Simulation summary

Sc2SeS2 (space group Immm), Mg atom occupying a Sc lattice site, in the growth environment that most promotes this defect by r²SCAN with HSE06 band edges (remark: further charges may be stable) -> formation energy with the Fermi level at midgap 0.51 eV
wollastonite (CaSiO3) (space group P-1), C on O's site, site 2i at 0.27 0.32 0.28 by r²SCAN with HSE06 band edges -> spectral width of the emission at room temperature (h⁺ capture, initial q = -1) 0.74 eV
YAP (yttrium orthoaluminate), (110) surface plane, terminated by O over half a layer of O and Y by r2SCAN meta-GGA -> specific surface energy 1.97 J m-2
delta′-strontium metasilicate (space group P21/c), Al atom occupying a Si lattice site, 4e position (0.16, 0.09, 0.41), grown under conditions most conducive to this defect by r²SCAN with HSE06 band edges -> formation energy at the VBM for charge state +1 1.16 eV, formation energy at the VBM for charge state 0 2.17 eV, formation energy at the VBM for charge state -1 3.43 eV